Simulation summary

According to r²SCAN, tetragonal KBiHf2O6 (potassium bismuth hafnium oxide) (P4/mmm) has an arithmetic mean of the Voigt and Reuss shear moduli of 93.56 GPa, a VRH-averaged elastic modulus E of 239.3 GPa, an elastic tensor component C11 of 330.3 GPa, an elastic tensor component C12 of 83.57 GPa and an elastic tensor component C13 of 105.0 GPa.

According to revPBE, a sheet of PbSnO2 (+1.5% uniaxial strain along a shortest lattice vector, other dimensions held) (remark: doubtful) has a conduction band minimum below the vacuum level of 3.06 eV.

According to PBE+D3(BJ), AlTaTe4 (P-6m2) has an E_f of -0.19 eV per atom.

According to GGA-PBE, tetragonal ZrSiO4 (zirconium(IV) silicate) (P-421m) has a computed band gap of 2.73 eV. As measured, ZrSiO4 (body-centred tetragonal, I41/amd) has a band gap of 6.5 eV (approximate).

According to r²SCAN, orthorhombic CsTeSeO6 (Imma) has a density of electronic states g(E) within roughly 0.4 eV on either side of the Fermi level of 0.083 states/eV per atom.

At the GGA-PBE level, hexagonal PbGe (lead germanide) (P63mc) (remark: doubtful: it includes the strain energy of another functional's geometry) shows a structural energy difference relative to the I-4m2 form of -14.73 meV per atom.

According to MACE-MPA-0 (machine-learned potential), trigonal intermetallic Pd3AuBiSn (P3m1) has a bulk modulus K of 95 GPa.

At the PET-OMAD-S (machine-learned potential) level, Ag11CuSn4 (Fmm2) (remark: without LO-TO splitting) shows a highest optical phonon frequency at Γ of 169 1/cm.